DFT results

silicon at the coincidence-lattice interface of molybdenum (110) with the oxygen-terminated (0001) face of α-quartz SiO2, most stable site, one solute atom per 1.19 nm², matched at 17:6 surface cells, rotated by 4.7°, SiO2 strained by -0.9% and -4.3%
functional: r²SCAN
remark: an idealized interface, with no sites tried inside the SiO2; the partner has distorted
nearest O neighbour distance from the Si solute: 1.72 Å
net Bader charge of the Si solute: 0.37 e
site volume of the Si solute from Voronoi tessellation: 13.8 Å3